Q: What does r2SCAN+rVV10 give for amorphous Si0.9Mg0.1O1.9 (remark: a learned potential made the glass)?
A: The optical dielectric constant is 2.23 and the static permittivity εs is 4.47.

Q: What does r2SCAN+rVV10 give for amorphous Al0.62Hf0.24Mg0.14O1.55 (remark: a learned potential made the glass)?
A: The optical dielectric constant is 3.21 and the static permittivity εs is 11.4.